Computed values

triclinic Hf$_4$O$_{13}$Ta$_2$ (P$\bar{1}$); DD-r²SCANH with spin-orbit coupling; E$_g$^dir − E$_g$ (DD-r2SCANH) 0.03 eV
alpha-NaFeO2-type potassium bismuth sulfide; DD-r²SCANH with spin-orbit coupling; E$_g$^dir − E$_g$ (DD-r2SCANH) 0.29 eV